Calculated properties

Q: What does HSE06 give for the (010) facet of CdClO₂Sb (P2₁/m, no. 11) (10.0 Å thick layer)?
A: The VBM depth below vacuum is 6.79 eV.

Q: What does rev-vdW-DF2 give for a freestanding sheet of P₂PdS₆ (C2, no. 5) (number of layers: 2)?
A: The VBM depth below vacuum is 6.28 eV.

Q: What does optB88-vdW give for the (010) facet of HgO₃Zn₂ (Fdd2, no. 43) (5.1 Å thick layer)?
A: The VBM depth below vacuum is 5.37 eV.

Task: estimate the GGA-PBEsol result for a freestanding sheet of Br₂SeSr₂.
Answer: VBM depth below vacuum 6.70 eV

Task: estimate the LDA result for a freestanding sheet of Sb₅ScSe₃Te₆ (Cm, no. 8) (1 ML) (remark: doubtful).
Answer: VBM depth below vacuum 5.38 eV

Task: estimate the r2SCAN+rVV10 result for the (11-20) facet of BeTe₂Zn (P3m1, no. 156) (10.3 Å thick layer).
Answer: VBM depth below vacuum 5.51 eV

Task: estimate the HSE06 result for the (11-20) facet of Na₂O₆TeZr (R-3, no. 148) (8.3 Å thick layer).
Answer: VBM depth below vacuum 7.51 eV

Q: What does LDA give for the (010) facet of As₂Cs₂In₂O (C2/m, no. 12) (10.8 Å thick layer)?
A: The VBM depth below vacuum is 4.04 eV.

Task: estimate the r²SCAN result for a (010)-oriented film of Cu₂S₃Sn (thickness: approx. 11 Å, indexing: ordered cell, substitution: Se for outermost S).
Answer: VBM depth below vacuum 4.59 eV

Task: estimate the rVV10 result for a freestanding sheet of GeI₂La₂ (P-3m1, no. 164) (number of layers: 2).
Answer: VBM depth below vacuum 4.95 eV

Q: What does LDA give for the (010) surface of SnGeSeTe (R3m) (10.4 Å film)?
A: The VBM depth below vacuum is 4.74 eV.

Task: estimate the LDA result for a freestanding sheet of Br₂Pb₂S (Cmcm, no. 63) (1 ML).
Answer: VBM depth below vacuum 5.43 eV

Q: What does r²SCAN give for the (100) surface of RbICl (P-1) (9.1 Å film)?
A: The VBM depth below vacuum is 5.61 eV.

Q: What does LDA give for a sheet of AgGaP2Se6 (P-31c) (2 layers)?
A: The VBM depth below vacuum is 5.60 eV.

Q: What does r²SCAN give for the (100) surface of K2CdSbH (P21/m) (7.1 Å film)?
A: The VBM depth below vacuum is 2.03 eV.

Q: What does r²SCAN give for the (110) facet of In₂Sc₃Te₆ (C2/m, no. 12) (11.9 Å thick layer)?
A: The VBM depth below vacuum is 4.80 eV.

Q: What does HSE06 give for the (001) facet of CdFrI₃ (C2/m, no. 12) (12.2 Å thick layer)?
A: The VBM depth below vacuum is 6.64 eV.

Q: What does MS-PBEl give for a freestanding sheet of BiInS (C2/m, no. 12) (number of layers: 5)?
A: The VBM depth below vacuum is 4.69 eV.

Q: What does TASK give for the (101) facet of H₂Ra₂Te (I4/mmm, no. 139) (12.7 Å thick layer)?
A: The VBM depth below vacuum is 2.31 eV.

Q: What does rMS-RPBEl give for the (100) surface of Hg2ZnS3 (Cmc21) (18.1 Å film)?
A: The VBM depth below vacuum is 5.59 eV.

Q: What does TASK give for the (010) facet of CdMg₂Se₃ (Cc, no. 9) (6.3 Å thick layer)?
A: The VBM depth below vacuum is 6.22 eV.

Task: estimate the rev-vdW-DF2 result for a (11-20)-oriented film of AlHSiSr (thickness ~8 Å, F replacing the outermost H atoms).
Answer: VBM depth below vacuum 4.31 eV

Q: What does LDA give for the (11-20) facet of Cs₂F₆Pt (P-3m1, no. 164) (12.4 Å thick layer)?
A: The VBM depth below vacuum is 6.16 eV.

Task: estimate the r2SCAN+rVV10 result for the (100) facet of LaO₂ (Immm, no. 71) (11.1 Å thick layer).
Answer: VBM depth below vacuum 3.72 eV

Task: estimate the MS-B86bl result for the (100) facet of Al₃As₃Ga₂Sb₂ (Imm2, no. 44) (4.1 Å thick layer).
Answer: VBM depth below vacuum 4.95 eV

Q: What does r2SCAN+D3(BJ) give for the (110) surface of AuSnSb2 (I-42d) (9.0 Å film)?
A: The VBM depth below vacuum is 4.61 eV.

Q: What does HSEsol give for the (11-20) facet of Cd₃Hg₂Se₅ (R3m, no. 160) (6.5 Å thick layer)?
A: The VBM depth below vacuum is 6.01 eV.

Q: What does r²SCAN give for the (100) surface of CsAgS3 (C2/c) (11.2 Å film)?
A: The VBM depth below vacuum is 5.00 eV.

Q: What does HISS give for a freestanding sheet of Al₂S₂Se (C2/m, no. 12) (1 ML) (remark: doubtful)?
A: The VBM depth below vacuum is 6.71 eV.

Q: What does rVV10 give for a freestanding sheet of Ga₂STe (C2/m, no. 12) (number of layers: 2)?
A: The VBM depth below vacuum is 5.33 eV.

Q: What does HISS give for a neutral S vacancy defect (Vac_S) (next to 1 Bi and 2 Sb) in a sheet of Bi₂S₃Sb₂Te₃ (20-atom simulation cell)?
A: The VBM depth below vacuum is 5.08 eV.

Task: estimate the HSE06 result for a freestanding sheet of F₂O₂U.
Answer: VBM depth below vacuum 10.28 eV